DFT results

tetragonal (P4mm) PbTiO3(001) sandwiched between MoO2-terminated SrMoO3(001) electrodes under short-circuit conditions, ferroelectric thickness 17 cation layers, PbO terminal planes, cubic perovskite SrMoO3 contacts strained to match the film, ideally abrupt interfaces, one domain by HSE06 band edges on the r²SCAN+rVV10 line-up (remark: this method missed its lab check; sensitive to the k-mesh; carriers spilled into the film in r2SCAN+rVV10, so barriers and fields reflect a pinned band edge, not the interface) → electron barrier height for polarization directed away from the interface 0.77 eV, electron Schottky barrier height with polarization pointing toward the interface -0.11 eV, EF − EV at the interface that the polarisation points away from 2.11 eV, hole barrier Φh at the interface with positive bound polarization charge 3.00 eV
ferroelectric orthorhombic (Pca2_1) Hf0.5Zr0.5O2(001) sandwiched between short-circuited Cu(001) electrodes, film thickness 8 cation planes, chemically ordered alloy, face-centered cubic copper strained in-plane to match the film, atomically sharp interfaces, single-domain state, P measured from cubic fluorite by r²SCAN+rVV10 (remark: the same calculation in HSE06 missed its lab check) → electron barrier height for polarization directed away from the interface 1.87 eV, electron Schottky barrier height with polarization pointing toward the interface 1.95 eV, EF − EV at the interface that the polarisation points away from 2.73 eV, hole barrier Φh at the interface with positive bound polarization charge 2.65 eV
ferroelectric Pca2_1 Hf0.5Zr0.5O2(001) film sandwiched between W(110) electrodes under short-circuit conditions, 8 cation layers thick, ordered alloy, bcc W strained to match the film, abrupt single-domain model, polarization referenced to cubic fluorite, top interface with all outermost cations replaced by Al and 1/2 O removed per outermost cation, polarization pointing away from that interface by RPBE on r²SCAN+rVV10 geometries (remark: the same calculation in HSE06 missed its lab check) → electron barrier height for polarization directed away from the interface 2.19 eV, electron Schottky barrier height with polarization pointing toward the interface 1.78 eV, EF − EV at the interface that the polarisation points away from 1.99 eV, hole barrier Φh at the interface with positive bound polarization charge 2.41 eV
a shorted capacitor of tetragonal (P4mm) KNbO3 (001) between V(001) electrodes, 17 cation planes thick, ending in NbO2, bcc V strained to fit the film, abrupt single-domain model by PBEsol on r²SCAN+rVV10 geometries (remark: the same calculation in HSE06 missed its lab check; the electrode is strained by up to 5.8%; sensitive to spin; carriers spilled into the film in r2SCAN+rVV10, so barriers and fields reflect a pinned band edge, not the interface) → electron barrier height for polarization directed away from the interface 0.34 eV, electron Schottky barrier height with polarization pointing toward the interface -0.34 eV, EF − EV at the interface that the polarisation points away from 1.20 eV, hole barrier Φh at the interface with positive bound polarization charge 1.89 eV